Simulation summary

Pb3ZrTi2O9 (Pm), +2.25% biaxial strain in the (001) plane by revPBE -> calculated smallest direct gap 2.289 eV
ordered Cd0.75Hg0.25Se (#160) by Stillinger-Weber (force field) -> volume 27.8 Å³/atom